We ran mBEEF on intermetallic TaNi (P4/nmm, #129) (ε_biax = +0.75% in the (001) plane) and found that its volume per atom is 14.0 Å3/atom.